Computed values

Crystal  System  Theory  Remark  Initial-state ΔBE(O 1s), avg. of the 17 atoms bonded to 2 Ga + 1 Zn vs. avg. of all O [eV]  Initial-state ΔBE(O 1s), avg. of the 4 atoms bonded to 1 Ga + 2 Zn vs. avg. of all O [eV]  Initial-state ΔBE(O 1s), avg. of the 7 atoms bonded to 2 In + 1 Ga vs. avg. of all O [eV]  Initial-state O 1s core-level shift (CLS) averaged over the 7 sites bonded to 2 In, 1 Ga and 1 Zn and referenced to the mean binding energy of all O sites [eV]  Initial-state ΔBE(O 1s), avg. of the 7 atoms bonded to 2 In + 1 Zn vs. avg. of all O [eV]  Initial-state ΔBE(O 1s), avg. of the 10 atoms bonded to 2 In + 2 Zn vs. avg. of all O [eV]
a-InGaZnO₄ at a low density of 5.24 g/cm³  96 O atoms, quenched, defect-free, sample ID 2  r²SCAN  not checked against measurements; a learned potential made the glass  0.04  -0.02  0.10  0.08  -0.37  -0.01